Computed values

Compound & Space group & Case & Theory & Remark & Result \\
\hline
AuCu2NiSn2 & C2/m & (100) surface, 6.5 Å film & WC & doubtful: it includes the strain energy of another functional's geometry & surface energy 1.0 J m⁻² \\
Ag$_{2}$Au & I4/mmm & Cu atom occupying an Ag lattice site (Cu$_{Ag}$), 1 in 18 & DFT-PBEsol & - & substitution energy E$_{sub}$ 0.3 eV \\